DFT results

1. CsTlO2 in I4/mcm: r2SCAN net magnetic moment 0.00 μB/atom